the reaction TiF4* → TiF3* + F* on N/Ti-terminated TiN(100)
functional: harmonic transition-state theory on optB88-vdW//rev-vdW-DF2
remark: the same calculation in rev-vdW-DF2 missed its lab check on barriers
log10 k_fwd (s⁻¹) at 200 °C: -7.5
log10 k_fwd (s⁻¹) at 300 °C: -3.8
log10 k_fwd (s⁻¹) at 400 °C: -1.2
log10 of the reverse rate coefficient in s⁻¹ per surface site at 300 °C, for unit coverages of the reacting species: 5.8
log10 of the reaction probability per incident gas molecule at 300 °C: 0.0

a-SiO2 with an OH site density of 4.1 sites/nm², inhibitor layer of isopropanol (bound by iPrOH → C3H7O* + H*, opening a bond of the surface), cell footprint 1.45 nm²
functional: rev-vdW-DF2//r2SCAN+rVV10
remark: r2SCAN+rVV10 missed its lab check on layers' densities and losses; one patch of a glass that a learned potential made; sensitive to the site; the slab has a lower form; this layer may not form
incremental reaction energy per molecule from 0 to 0.7 molecules per nm²: -1.35 eV

Ir [Fm-3m], free-standing 1.11 nm thick (111) film, 5 atomic layers, with 7.8 H atoms/nm² adsorbed in an ordered layer on the top face
functional: r2SCAN meta-GGA
separation of atomic planes 1 and 2 from the top after relaxation: 2.196 angstrom
separation of atomic planes 2 and 3 from the top after relaxation: 2.231 angstrom
separation of atomic planes 3 and 4 from the top after relaxation: 2.217 angstrom

4H-silicon carbide [P63mc, No. 186], O in an interstitial position, 4H polytype, charge state -2
functional: DFT (PBEsol)
minimum principal value of the onsite force-constant tensor Φii of the oxygen atom: 21.4 eV/Å²
on-site force constant of O along the intermediate principal axis: 21.4 eV/Å²
O self-force constant along the stiffest principal axis: 24.8 eV/Å²

Cu(110) with one Cu atom 2.5 Å below the surface replaced by Br
functional: rev-vdW-DF2
perpendicular height of bromine measured from the outermost atoms of the clean surface: -2.51 angstrom
deviation of the bromine atom from the regular lattice position: 0.03 angstrom
nearest Br–Cu separation: 2.59 angstrom
Bader effective charge of Br: -0.38 e
maximum atomic displacement d_max in the host: 0.29 angstrom

reaction Ru(C2H5)Cp(CO)2* → Ru(cyclo[CCHCHCHCH])(C2H5)(CO)2* + H* on Ru(0001)
functional: RPBE//rev-vdW-DF2
remark: this method puts whole depositions too far uphill; a ligand is bound by another atom than usual
ΔE of reaction with adsorbates at infinite separation: -1.13 eV

gallium nitride (GaN), Ga-site Si, charge state +1
functional: r2SCAN meta-GGA
remark: such values missed their lab check
mean initial-state N 1s binding energy shift of 4 atoms at 1.8 Å from the defect centre, relative to the pristine crystal: 0.78 eV

orthorhombic nickel monosilicide [Pnma, No. 62], Ni-vacancy-assisted migration of Ni-site Cr, path: the lowest for long-range travel along one line
functional: DFT (PBEsol)
remark: a rival form or path lies close; not checked against measurements
Em(ΔV/V0 = -1.5%, hydrostatic strain): 2.364 eV
Em(ΔV/V0 = +1.5%, hydrostatic strain): 2.242 eV
migration energy at -2% biaxial strain in the (001) plane: 2.659 eV
migration energy at +2% biaxial strain in the (001) plane: 1.965 eV
migration energy at -1% strain under uniaxial stress along [100]: 2.431 eV
migration energy at +1% strain under uniaxial stress along [100]: 2.165 eV

gaseous SnF3I, name: trifluoroiodotin
functional: ωB97M-V//ωB97X-D3(BJ)
energy of the relaxed cation relative to the cation at the neutral geometry: -0.50 eV
change in anion energy upon geometry optimization from the neutral structure: -1.17 eV

rutile titanium dioxide, O-site vacancy, charge +1, spin 1/2, about Cs symmetry, nucleus: O with 3 Ti at 1.87 to 1.99 Å, 1.99 Å from the atom with the most spin
functional: HSE06 hybrid DFT
remark: the defect's images may have set the spin's place; its structure isn't quite that of the measured centre
¹⁷O HFC principal value Aii (lowest in magnitude): 0.35 MHz
¹⁷O A-tensor eigenvalue of intermediate magnitude: 9.02 MHz
principal component of A(¹⁷O) with the largest absolute value: 11.2 MHz
core spin-polarisation contribution to A_iso(¹⁷O): -1.30 MHz

wet-etch reaction in which NH3 in water breaks the Si-Si bond of silicon modeled as a SiH(SiH3)2-SiH3 cluster, adduct-free direct pathway, 1 M etchant, 3 added explicit waters
functional: PBE0-D3(BJ)/SMD//B3LYP-D4
remark: this method missed its lab check; the change with temperature is unreliable
decadic logarithm of the Eyring–Polanyi rate per bond in s⁻¹ at 80 °C with etchant at 1 mol dm⁻³: -10.3

gas-phase reaction TiCp2Cl2 + H2O → TiCp2Cl(OH) + HCl
functional: transition-state theory on r2SCAN-D4//PBE0-D3(BJ)
remark: not checked against measurements; the barrier from the reactants' complex may be much higher
log10 k_eff (s⁻¹) per molecule at 100 Pa co-reactant pressure and 200 °C: -7.0
log10 k_eff (s⁻¹) per molecule at 100 Pa co-reactant pressure and 300 °C: -5.4
log10 k_eff (s⁻¹) per molecule at 100 Pa co-reactant pressure and 400 °C: -4.4

gaseous MgH(NHMe), name: hydrido(methylamido)magnesium
functional: binary-encounter-Bethe (BEB) theory on Hartree-Fock orbitals with an ωB97M-V threshold
remark: not checked against measurements
total electron ionization cross section at 10 eV: 0.398 Å²
total electron ionization cross section at 12 eV: 1.02 Å²
total electron ionization cross section at 15 eV: 2.24 Å²
total electron ionization cross section at 20 eV: 4.35 Å²
total electron ionization cross section at 30 eV: 6.98 Å²
total electron ionization cross section at 50 eV: 8.81 Å²

dissociative electron attachment to gas-phase GeH2(NH2) producing GeH2⁻ and NH2
functional: CCSD(T)//ωB97X-D3(BJ)
remark: not checked against measurements
thermodynamic threshold energy at 0 K: 1.46 eV

clean CoO(100) surface, reaction Co* + Hacac(g) → Co(acac)* + H* (on O) at a top Co atom (originally bonded to 5 O), simulation cell with a 1.42 nm² cross-section parallel to the surface
functional: HSE06-D3(BJ)//r2SCAN+rVV10
remark: not checked against measurements
ligand uptake energy (negative = exothermic): -1.39 eV

transfer of one H atom from adsorbed Cp to the Al-terminated Al3Ti(110) surface to leave adsorbed cyclo[CCHCHCHCH]
functional: rev-vdW-DF2
remark: not checked against measurements
ΔE of reaction with adsorbates at infinite separation: 0.50 eV

beta-gallium oxide [C2/m, No. 12], Ga-site Tc, Ga sublattice position coordinated by 6 O atoms, mean separation 2.00 Å, total spin magnetization 3 μB (charge state +1), 2 μB (charge state 0)
functional: r2SCAN meta-GGA
remark: the host also self-traps holes; such barriers missed their lab check, and real ones can be far lower
classical barrier for hole capture at charge state 0 (configuration-coordinate diagram): 1.45 eV

substitutional C on the Si site near the SiO2/4H-SiC(1-100) interface, 1.1 Å into the 4H-SiC from interface 1, at a site bonded to 3 C + 1 O
functional: HISS
remark: one site in one model; one charge is only metastable; the same calculation in HSE06 missed its lab check
0/-1 trap level above the valence band edge of 4H-SiC: 4.06 eV
0/-2 trap level above the valence band edge of 4H-SiC: 3.95 eV
-1/-2 trap level above the valence band edge of 4H-SiC: 3.85 eV

amorphous HfO2 with 6.7 OH per nm², reaction [C2H5O]* + Ru(tmm)(CO)3 → [C2H5O]Ru(tmm)(CO)2* + CO (Ru(tmm)(CO)3 = tricarbonyl(trimethylenemethane)ruthenium) at a full inhibitor layer of ethanol (bound by EtOH + OH* → C2H5O* + H2O; 5.9 per nm²), less one molecule per cell,, 1.19 nm² cell, gas at 10 Pa
functional: transition-state theory on ωB97M-V//r2SCAN+rVV10
remark: not checked against measurements; a higher saddle may lie on the way; from a constrained structure, not a true saddle; one patch of a glass that a learned potential made; the constraint may raise the top; with estimated vibrations
log10 of the net rate per site in s⁻¹ at 150 °C, ignoring competing reactions: -30.2
log10 of the net rate per site in s⁻¹ at 250 °C, ignoring competing reactions: -24.5
log10 of the net rate per site in s⁻¹ at 350 °C, ignoring competing reactions: -20.6

amorphous InGaZnO4 with a low mass density of 5.53 g cm⁻³, O atom (bonded to 2 Ga and 1 Zn; 3.64 Å from the defect) at interstitial H (charge -1; as H on metal; nearest metals Zn at 1.6 Å, Zn at 1.7 Å, In at 2.3 Å, Ga at 3.3 Å and Zn at 3.5 Å)
functional: r2SCAN meta-GGA
remark: such values missed their lab check; a learned potential made the glass; usually not the lowest form at this charge
C_Q(¹⁷O): 5.54 MHz
asymmetry parameter of the nuclear quadrupole interaction: 0.26

free-standing (101) slab of polar orthorhombic (Pca21) ZrO2 with 12 cation layers, polar along c, F⁻ addition (positive face) paired with O-to-F exchange (negative face), 1 of each per cell, in-plane area 37 Å²
functional: PBEsol on r2SCAN+rVV10 geometries
remark: not checked against measurements
specific surface energy (mean of both faces, relative to the crystal and free HF and H2O at 0 K): 0.95 J m⁻²
relative energy (references: monoclinic P21/c bulk, free HF and free H2O, 0 K): 235.7 meV per cation
relative energy of the parent bulk polymorph, referenced to bulk monoclinic P21/c: 52.3 meV per cation
vacuum-level shift on going from the negatively to the positively polarised face: -0.52 eV

ZnO (space group P63mc) doped with 1.2×10²¹ cm⁻³ Si (2.78% of the Zn sublattice), periodic neutral impurities, r2SCAN lattice of the undoped host, spin-orbit coupling neglected
functional: LAK on r2SCAN geometries
remark: not checked against measurements
valence-band shift ΔEv relative to the undoped crystal, aligned at the host cores: -0.015 eV
spectral weight retained by the valence band edge: 81 %
VBM weight on Si: 0.0 %
ΔEC on doping (host-core aligned): -0.111 eV
retained spectral weight at the conduction band minimum (CBM): 98 %
silicon character of the conduction band edge: 1.0 %

the gas-phase dissociation SnMe(NMe2)3 → Sn(NMe2)3 + CH3
functional: ωB97M-V//ωB97X-D3(BJ)
remark: not checked against measurements
0 K bond dissociation energy: 2.73 eV

OH⁺ formation by elimination of neutral RuF2 from gas-phase RuF2(OH)⁺
functional: ωB97M-V//ωB97X-D3(BJ)
remark: not checked against measurements
ΔE_diss(0 K): 5.59 eV

the gas-phase dissociative electron attachment e⁻ + NClBr → NCl + Br⁻
functional: r2SCAN-D4//ωB97X-D3(BJ)
remark: not checked against measurements
thermodynamic threshold energy at 0 K: -1.81 eV

amorphous In-Ga-O with In:Ga = 2:1, In atom (bonded to 5 O; to 6 O without the defect; 2.82 Å from the defect) at interstitial H (charge +1; as a hydroxyl; nearest metals Ga at 2.5 Å, Ga at 2.6 Å, Ga at 2.6 Å, In at 2.8 Å and In at 2.9 Å)
functional: r2SCAN meta-GGA
remark: not checked against measurements; a learned potential made the glass; without the cell's charged background, about 0.2 eV higher per unit of positive charge; with the core hole its sign may differ
In 1s binding energy shift without final-state effects, relative to the In average in the defect-free film: -0.04 eV
In 1s binding energy shift without final-state effects, relative to the same atom in the absence of the defect: 0.09 eV

the reaction WO2Br2* → WOBr2* + O* on W(110)
functional: rev-vdW-DF2
remark: this method puts whole depositions too far uphill; a bond is so stretched that an adsorbate may be little more than its pieces
ΔE of reaction with adsorbates at infinite separation: -0.15 eV

Ge–H bond oxidation in GeH(GeH3)(OH)-H (Ge cluster model) by aqueous HO2⁻, 3 additional explicit water molecules, 1 M etchant, stepwise oxidation
functional: LC-ωPBE-D3(BJ)/SMD//B3LYP-D4
remark: this method missed its lab check; ωB97M-V's barriers for Ge and SiGe are far above those from measured etch rates
ΔG‡ at 25 °C (maximum rise in G from the reactants or any prior minimum): 136.7 kJ mol⁻¹
decadic logarithm of the Eyring–Polanyi rate per bond in s⁻¹ at 25 °C with etchant at 1 mol dm⁻³: -11.2

w-AlN with Ca at 18.8% of the metal sites and charge-balancing vacancies at 6.25% of the N sites, zero pressure, one Al39Ca9N45 SQS
functional: DFT-LDA
clamped static relative permittivity perpendicular to the c axis: 9.77
clamped static relative permittivity along the c axis: 15.04

Ta [Im-3m], in shear on (112) along [-1-11], other stresses relaxed
functional: r2SCAN meta-GGA
remark: past the first instability in r2SCAN
smallest tantalum–tantalum separation at maximum stress between atoms that were neighbours at zero strain: 2.76 angstrom
maximum Ta-Ta distance at maximum stress among pairs that are neighbors at zero strain: 3.63 angstrom

Cu2O(100) with bridging OH at an areal density of 5.6/nm², standing in for copper's native oxide, reaction MoOF4 → MoOF3* + F*, cell footprint 1.43 nm²
functional: optB88-vdW//r2SCAN+rVV10
remark: not checked against measurements
ΔE_rxn (separated reactants → adsorbed products): -0.61 eV

gas-phase reaction TaF5(NHMe2) → TaF5 + HNMe2
functional: ωB97M-V//PBE0-D3(BJ)
remark: not checked against measurements
ΔH_diss(298 K) of the bond: 147.6 kJ mol⁻¹
ΔG (298 K, 1 bar): 98 kJ mol⁻¹
ΔG (500 K, 1 bar): 64 kJ mol⁻¹
ΔG (700 K, 1 bar): 31 kJ mol⁻¹